Computed values

## Sn4IrLa2 (Amm2)
r2SCAN results
mean interband ε2 from 800 to 2500 nm: 24

## In3Au3AgPd2 (P-62m)
r2SCAN results
mean interband ε2 from 800 to 2500 nm: 50

## Ga2MgSr4 (R-3m)
r2SCAN results
mean interband ε2 from 800 to 2500 nm: 24

## Pt2La (P6/mmm)
r2SCAN results
mean interband ε2 from 800 to 2500 nm: 8.0

## ordered LaMg0.5Zn1.5Ge2 (P-4m2)
r2SCAN results
mean interband ε2 from 800 to 2500 nm: 28

## ordered Hf1.5Zr0.5Ru (P4/mmm)
r2SCAN results
mean interband ε2 from 800 to 2500 nm: 35

## Al16Ir9La2 (Immm)
r2SCAN results
mean interband ε2 from 800 to 2500 nm: 29

## SnAg2SbS4 (Pmn2_1)
r2SCAN+rVV10 results
mean interband ε2 from 800 to 2500 nm: 12

## Cu2SiTe4 (I-42m)
r2SCAN+rVV10 results
mean interband ε2 from 800 to 2500 nm: 18

## La2RhSn6 (Amm2)
r2SCAN results
mean interband ε2 from 800 to 2500 nm: 34

## Ir2Ga (P2/m)
r2SCAN results
mean interband ε2 from 800 to 2500 nm: 35

## DyCoGa5 (P4/mmm)
r2SCAN results
mean interband ε2 from 800 to 2500 nm: 28

## Sn5Ni5NbZr4 (R3m)
r2SCAN results
mean interband ε2 from 800 to 2500 nm: 3.0

## V2Ta2C3 (C2/m)
r2SCAN results
mean interband ε2 from 800 to 2500 nm: 30

## Rh4IrPt3 (C2/m)
r2SCAN results
mean interband ε2 from 800 to 2500 nm: 78

## Pt6Ca2GeP (Pmmn)
r2SCAN results
mean interband ε2 from 800 to 2500 nm: 40

## AlPd3La2Ge4 (P-4m2)
r2SCAN results
mean interband ε2 from 800 to 2500 nm: 25

## BiRuV (P4/nmm)
r2SCAN+rVV10 results
mean interband ε2 from 800 to 2500 nm: 44

## YPd6Zn6 (Immm)
r2SCAN results
mean interband ε2 from 800 to 2500 nm: 42

## Hf4Zr5 (I4/mmm)
r2SCAN results
mean interband ε2 from 800 to 2500 nm: 29

## ZnAuHf (P-62m)
r2SCAN results
mean interband ε2 from 800 to 2500 nm: 27

## CrMoNb2 (Imma)
r2SCAN results
mean interband ε2 from 800 to 2500 nm: 44

## YLaGeS (R3m)
r2SCAN+rVV10 results
mean interband ε2 from 800 to 2500 nm: 15

## ordered Sc2In0.5Al0.5N (P-6m2)
r2SCAN results
mean interband ε2 from 800 to 2500 nm: 19